Within r2SCAN+rVV10, La3HfSb5 (P63/mcm) is found to have an rms displacement of La along c at 298 K of 0.086 Å, a 298 K rms displacement ⟨u_⊥c²⟩^(1/2) of lanthanum atoms of 0.092 Å, an rms displacement of Hf along c at 298 K of 0.076 Å, a 298 K rms displacement ⟨u_⊥c²⟩^(1/2) of hafnium atoms of 0.081 Å, an rms displacement of Sb along c at 298 K of 0.088 Å and a 298 K rms displacement ⟨u_⊥c²⟩^(1/2) of antimony atoms of 0.087 Å.